Simulation summary

A pair of B atoms occupying interstitial sites in Cu [Fm3̄m] (108-site supercell, 4.29 Å apart, sharing no host neighbours, each B beside 6 Cu) was studied in r²SCAN, where its change in relaxation volume upon pair formation equals -0.1 Å³, its maximum displacement d_max of the host atoms equals 0.19 Å, its B Bader charge equals -0.25 e and its nearest B–Cu separation equals 1.94 Å.
The Al_Mo-C_i pair in Mo [Im3̄m] (108-site supercell, 1.90 Å apart, sharing 4 host neighbours, C beside 5 Mo) was studied in r²SCAN, where its change in relaxation volume upon pair formation equals -2.1 Å³, its maximum displacement d_max of the host atoms equals 0.33 Å, its Al Bader charge equals 1.63 e, its nearest Al–Mo separation equals 2.61 Å, its displacement of Al from the ideal lattice site equals 0.37 Å and its C Bader charge equals -1.83 e.
Within r²SCAN, the Mg_Al-O_i pair in Al [Fm3̄m] (108-site supercell, 1.96 Å apart, sharing 3 host neighbours, O beside 3 Al) is found to have a change in relaxation volume upon pair formation of 0.5 Å³, a maximum displacement d_max of the host atoms of 0.15 Å, a Mg Bader charge of 1.53 e, a nearest Mg–Al separation of 2.79 Å, a displacement of Mg from the ideal lattice site of 0.11 Å and an O Bader charge of -1.82 e.
Within r²SCAN, the complex of two aluminum atoms replacing two iridium atoms in Ir [Fm3̄m] (108-site supercell, 2.82 Å apart, on lattice sites 2.72 Å apart, sharing 4 host neighbours) is found to have a change in relaxation volume upon pair formation of 0.2 Å³, a maximum displacement d_max of the host atoms of 0.03 Å, an Al Bader charge of 2.21 e, a nearest Al–Ir separation of 2.68 Å and a displacement of Al from the ideal lattice site of 0.05 Å.